First-principles data

When a Ga atom (bonded to 4 O; 2.57 Å from the defect) at interstitial H (charge +1; as a hydroxyl; nearest metals Ga at 2.4 Å, Ga at 2.6 Å, In at 2.6 Å, Zn at 2.8 Å and In at 3.3 Å) in amorphous 1:4:1 indium-gallium-zinc oxide is calculated with DFT (r2SCAN) (remark: such values missed their lab check; a learned potential made the glass; includes a lasting rearrangement of the glass), the ⁷¹Ga NMR quadrupolar coupling parameter C_Q is -12.9 MHz and the η_Q is 0.76.

We ran HSE06 on r2SCAN geometries on a Ga atom (bonded to 4 O; 2.43 Å from the defect) at interstitial H (charge -1; as a hydroxyl; nearest metals Ga at 2.4 Å, Ga at 2.6 Å, Ga at 3.0 Å, Ga at 3.4 Å and Ga at 3.4 Å) in amorphous-phase Ga₂O₃ (remark: such values missed their lab check; a learned potential made the glass; metals trap two of the electrons; includes a lasting rearrangement of the glass) and found that its ⁷¹Ga NMR quadrupolar coupling parameter C_Q is 16.1 MHz.

When a Ga atom (bonded to 4 O; 3.88 Å from the defect) at an O vacancy with one H 2.3 Å away (charge -1; as H on metal; the missing O was bonded to 2 In and 1 Ga; the metals nearest to the vacant site are Ga at 1.4 Å, In at 1.8 Å, In at 2.2 Å, Ga at 3.3 Å and Zn at 3.5 Å) in a-InGaZnO₄ cooled at a rate of 3 × 10¹² K/s is calculated with LAK on r2SCAN geometries (remark: such values missed their lab check; a learned potential made the glass; metals trap two of the electrons, and in HSE06 such forms are almost never as stable as charge +1), the ⁷¹Ga NMR quadrupolar coupling parameter C_Q is -13.6 MHz.

We ran DFT (r2SCAN) on a Ga atom (neighbours O at 1.92, 1.96, 1.99 and 2.06 Å; H at 1.60 Å; nearest metal Ga at 2.87 Å; 1.6 Å from the defect) at interstitial H (charge -1; as H on metal; nearest metals Ga at 1.6 Å, Zn at 2.0 Å, Ga at 3.1 Å, Zn at 3.1 Å and Zn at 3.2 Å) in Ga-Zn-O in the amorphous phase (Ga:Zn at. ratio 5:1) (remark: such values missed their lab check; a learned potential made the glass; usually not the lowest form at this charge; includes a lasting rearrangement of the glass) and found that its ⁷¹Ga NMR quadrupolar coupling parameter C_Q is 30.7 MHz and its η_Q is 0.83.